Calculated properties

1. monoclinic ZrO2 (P21/c, monoclinic), Sn_Zr, charge state q = 0: DFT (PBEsol) nearest-neighbor Sn–O distance 2.04 Å, k_stretch(Sn–O) for the nearest O 7.8 eV/Å², d(Sn–O) for the 2nd closest O atom 2.06 Å, bond-stretching force constant between tin and its 2nd closest oxygen atom 6.8 eV/Å², 3rd shortest Sn–O interatomic distance 2.12 Å, Sn–O bond-stretching force constant k (3rd closest O atom) 4.7 eV/Å²
2. α-Al2O3, Sn_Al, charge state +1: HSE06 hybrid DFT d_Sn–O (3 nearest O) 1.96 Å, harmonic tin–oxygen stretch constant for the 3 closest oxygen atoms 15.9 eV/Å², Sn–O distance (4th to 6th nearest O atoms) 2.07 Å, Sn–O stretching force constant for the 4th to 6th nearest O atoms 7.7 eV/Å²